DFT results

We ran r2SCAN+rVV10 with HSE06 band edges on a Ba self-interstitial (Ba_i) in Ba2CaTe3 (space group #164) and found that its number of singly occupied orbitals in the +2 charge state is 0.00 and its number of singly occupied orbitals in the +1 charge state is 1.